DFT results

Compound	Symmetry	System	Theory	Remark	Magnetization M [μ_B/atom]
LaCoBC	P4/nmm	-	HSE06	doubtful: the cells may be in different spin or electronic states, so their differences needn't come from the stated change	0.28
Mn2Ge	I4/mmm	(001) surface, 12.3 Å film	HSE06	-	2.69